First-principles data

We ran r2SCAN+rVV10 on orthorhombic Mg$_{5}$CrAs$_{4}$ in Pmmn and found that its net magnetization is 0.00 Bohr magnetons per atom.

We ran r²SCAN on triclinic CaCoCrWSe$_{6}$ in P$\bar{1}$ and found that its site magnetic moment (max.) is 2.80 Bohr magnetons, its magnetic polarization J is 0.00 T and its E(lowest non-FM order) − E(FM) is -7 meV per magnetic atom.